First-principles data

formula & space group & case & functional & remark & result \\
\hline
Mg3SSe2 & Immm & +2% biaxial strain in the (001) plane & DFT (PBEsol) & - & lowest optical phonon frequency at Γ (imaginary shown as negative) 105.0 cm⁻¹; average lattice thermal conductivity at 300 K 4.155 W/(m K); lattice thermal conductivity (κ_xx + κ_yy + κ_zz)/3 at 300 K with one isotope per element 4.205 W/(m K) \\
MgCdZn₂S₄ & No. 111 & +1% biaxial strain in the (001) plane & PET-OMAD-S (machine-learned potential) & - & lowest optical phonon frequency at Γ (imaginary shown as negative) 68.36 cm⁻¹ \\
Ti₆Ru₂CoNiCu₂ & No. 107 & - & SCAN & doubtful: it includes the strain energy of another functional's geometry & E_form -0.5 eV per atom \\
Li₂CdIn & No. 216 & on the lattice of Li2IrIn & HSE06 hybrid DFT & - & computed bandgap energy 0.0 eV \\
LiIn₂SbTe₂ & No. 119 & - & DFT (PBEsol) & - & lowest optical phonon frequency at Γ (imaginary shown as negative) 36.03 cm⁻¹ \\
Rh5Cu & P4/mmm & - & HSE06 hybrid DFT & - & average volume per atom 13 A^3/atom \\
NbRh₂Zn & No. 123 & on the lattice of MoRh2Zn & DFT (PBEsol) & - & computed bandgap energy 0.0 eV \\
MgLiVO₄ & No. 63 & at 10 GPa & PET-OMAD-S+D3(BJ) (machine-learned potential) & without LO-TO splitting & highest Γ-point phonon frequency 947 cm⁻¹ \\
HfV₃N₂ & No. 38 & on the lattice of HfZr3N2 & r2SCAN meta-GGA & doubtful & lowest optical phonon frequency at Γ (imaginary shown as negative) -150.2 cm⁻¹ \\
manganese hexafluorotitanate & No. 148 & - & DFT (PBEsol) & - & E_form -3.0 eV per atom \\
Bi₂STeCl₂ & No. 156 & -1% uniaxial strain along [0001] & PET-MAD-S 1.6+D3(BJ) (machine-learned potential) & without LO-TO splitting & highest Γ-point phonon frequency 253 cm⁻¹ \\
Cs₃FBr₂ & No. 164 & - & DFT (PBEsol) & - & elastic tensor component C33 23.77 GPa; elastic tensor component C44 11.36 GPa; VRH Poisson's ratio 0.327; polycrystalline longitudinal sound velocity 2.352 km s⁻¹; polycrystalline shear wave velocity 1.193 km s⁻¹; Debye temperature from elastic constants 117.8 K \\
ScSbSe & No. 129 & - & DFT (PBEsol) & - & electron-phonon resistivity at 300 K 15 uOhm cm \\
YRh₂PtB & No. 123 & - & OFR2 & - & average volume per atom 15 A^3/atom \\
Sc₆InBi₂S₃ & No. 12 & - & MACE-MPA-0 (machine-learned potential) & - & isotropic shear modulus μ (Hill approximation) 34.08 GPa; Young's modulus E in the Hill approximation 88.62 GPa; VRH Poisson's ratio 0.300; polycrystalline longitudinal sound velocity 4.545 km s⁻¹; polycrystalline shear wave velocity 2.428 km s⁻¹; Debye temperature from elastic constants 290.3 K \\
palladium diantimonide & No. 58 & -1.2% uniaxial strain along [010] & WC & - & density of states within about 0.2 eV of the Fermi energy 0.383 states/eV per atom; ΔE vs. the undeformed cell 1.245 meV per atom; uniaxial normal stress (compression negative) -1.572 GPa \\
Zn₂SiGeSe₆ & No. 146 & - & rVV10 & - & B_0 40 GPa \\
TaMo₂SiC₄ & No. 156 & - & SevenNet-l3i5 (machine-learned potential) & doubtful: it relaxed to a cell whose proportions differ from the given one's by over 8% & lowest optical phonon frequency at Γ (imaginary shown as negative) 25.48 cm⁻¹ \\
Hf₂WPd & No. 123 & +3% uniaxial strain along [110] & DFT (PBEsol) & - & average volume per atom 18 A^3/atom \\
LuHfZr2N & P4/mmm & - & optB88-vdW & - & density of states within about 0.2 eV of the Fermi energy 0.942 states/eV per atom \\
strontium orthogermanate & No. 139 & +2% biaxial strain in the (001) plane, other dimensions held & RS-DDH & - & computed minimum direct energy gap 5.550 eV \\
Ca₂MnN₂ & No. 12 & - & r²SCAN+rVV10 & - & maximum atom-resolved spin moment 2.186 μ_B \\
Pb₄Hg₂Se₂TeS₃ & No. 5 & - & r2SCAN meta-GGA & - & E_form -0.4 eV per atom \\
Zn4Sn2TeSe5 & C2/m & - & r2SCAN meta-GGA & - & density of states within about 0.4 eV of the Fermi energy 0.126 states/eV per atom \\